monoclinic Cs2PNO6 (space group Pm, #6), +2% (100) biaxial strain, out-of-plane dimension fixed by PBEsol -> mean distance to the nearest neighbour 1.709 Å, shortest distance from Cs to its first shell of neighbours 3.022 Å, longest distance from Cs to its first shell of neighbours 3.719 Å